* amorphous Ga-Zn oxide (Ga:Zn = 1:1), O atom (of a hydroxyl; neighbours Ga at 1.83 Å (which has 4 O), Zn at 2.00 Å (4 O); H at 1.035 Å; 1.04 Å from the defect) at interstitial H (charge +1; as a hydroxyl; nearest metals Ga at 2.3 Å, Zn at 2.3 Å, Ga at 2.4 Å, Ga at 2.6 Å and Zn at 2.8 Å), 1 eV broadening, energy scale calibrated to ZnO's measured peak: LAK with a full core hole on r2SCAN geometries (remark: not checked against measurements; a learned potential made the glass) absorption cross-section at the only O K-edge peak 1.49 Mb
* amorphous In-Zn-O with In:Zn = 5:1, O atom (of a hydroxyl; neighbours In at 2.13 Å (which has 6 O), In at 2.29 Å (5 O), In at 2.36 Å (6 O); H at 0.968 Å; 0.97 Å from the defect) at interstitial H (charge +1; as a hydroxyl; nearest metals In at 2.5 Å, In at 2.6 Å, In at 2.7 Å, In at 2.8 Å and In at 3.2 Å), convolved with a 1 eV broadening function, energies calibrated on the observed peak of ZnO: r2SCAN with a full core hole (remark: not checked against measurements; a learned potential made the glass) O K-edge absorption cross section at the 1st of 2 peaks 1.27 Mb, oxygen K-edge photoabsorption cross section at peak 2 of 2 1.01 Mb